DFT results

## Na2Pt [P6/mmm]
PBE results
magnetic moment: 0.00 μB per atom

## rhombohedral CuNF [#166]
r2SCAN+D4 results
magnetic moment: 0.00 μB per atom

## K3Cu3Nb2Se8 [C2/c]
r2SCAN+rVV10 results
magnetic moment: 0.00 μB per atom

## CaBi2ThO6 [P-1]
r²SCAN results
magnetic moment: 0.00 μB per atom

## Ti2Ta2Hg2C3 [P-3m1]
r2SCAN+rVV10 results
magnetic moment: 0.00 μB per atom

## hexagonal Gd5Ni3 intermetallic [#193]
r²SCAN results
magnetic moment: 4.83 μB per atom

## PtIrCl7F [C2]
r2SCAN+rVV10 results
magnetic moment: 0.00 μB per atom

## cubic Li2PtAl intermetallic [#216]
r2SCAN+rVV10 results
magnetic moment: 0.00 μB per atom

## LiBrO3 [P213]
r²SCAN results
magnetic moment: 0.00 μB per atom

## triclinic TaSe2Br2 [#2]
r2SCAN+rVV10 results
magnetic moment: 0.00 μB per atom

## tetragonal TiH2
r2SCAN+rVV10 results
magnetic moment: 0.00 μB per atom

## MoAl12 [Im-3]
r²SCAN results
magnetic moment: 0.00 μB per atom

## rhombohedral Y3O3SCl [#166]
r²SCAN results
magnetic moment: 0.00 μB per atom

## triclinic NaMgSbO4 [#1]
r²SCAN results
magnetic moment: 0.00 μB per atom

## monoclinic CaPb2O2Br2 [#12]
rev-vdW-DF2 results
magnetic moment: 0.00 μB per atom

## cubic CsSrBr3 [Pm-3m]
r²SCAN results
magnetic moment: 0.00 μB per atom

## CaZn2P2 [P-3m1]
r2SCAN+rVV10 results
magnetic moment: 0.00 μB per atom

## cubic thorium sulfide (ThS) [#225]
PBE results
magnetic moment: 0.00 μB per atom

## tetragonal Sc2PoO2 [#139]
r2SCAN+rVV10 results
magnetic moment: 0.00 μB per atom

## trigonal Li4Be2CO2 [#164]
r²SCAN results
magnetic moment: 0.00 μB per atom

## tetragonal Ba3CaTb8Pd4O20 [#79]
HSE06 results
remark: 4f moments left out
magnetic moment: 0.00 μB per atom

## orthorhombic cesium zirconium oxide (Cs2ZrO3) [#63]
r²SCAN results
magnetic moment: 0.00 μB per atom

## CaLuAg2 [Fm-3m]
r²SCAN results
magnetic moment: 0.00 μB per atom

## tetragonal strontium beryllium nitride (SrBe2N2) [#140]
r²SCAN results
magnetic moment: 0.00 μB per atom